{"formula": "gas-phase dissociation PhNHMe → Ph + NHMe", "case": "parent molecule: N-methylaniline", "xc": "r²SCAN-D4//ωB97X-D3(BJ)", "remark": "not checked against measurements", "bond dissociation energy at 0 K [eV]": 3.97}
{"formula": "gas-phase dissociation InMe3(NHMe2)⁺ → InMe3⁺ + HNMe2", "xc": "ωB97M-V//ωB97X-D3(BJ)", "remark": "not checked against measurements", "dissociation energy at 0 K [eV]": 1.46}
{"formula": "a-SiO₂ with OH coverage of 4.1 nm⁻²", "case": "surface O atom (bonded to H and Si, and to Al of the adsorbate; donating an H bond to O; 1.5 Å below the adsorbate-free surface's top heavy atom) beside the adsorbed product of the step O-H* + O-AlMe(OiPr)* → (O)2Al(OiPr)* + CH4 (earlier: AlMe2(OiPr) monomer binds at O-H and loses Me as CH4), surface coverage 0.69 nm⁻²", "xc": "r²SCAN+rVV10", "remark": "one small patch, and a learned potential made the glass; the surface is metastable, as it has a lower form; the product may have lower forms", "bond length O-H [Å]": 0.97, "bond length O-Si [Å]": 1.72, "bond length O-Al (to the adsorbate) [Å]": 1.94, "hydrogen-bond length from H to its acceptor (donated to O) [Å]": 2.07}
{"formula": "reaction Mo(NH3)* → Mo* + NH3* on Mo/N-terminated β-Mo2N(001)", "xc": "harmonic transition-state theory on rev-vdW-DF2", "remark": "this method missed its lab check on barriers; the program warned about an electronic state", "log10 of the backward rate constant in s⁻¹ (300 °C, per site at unit coverages)": 7.4}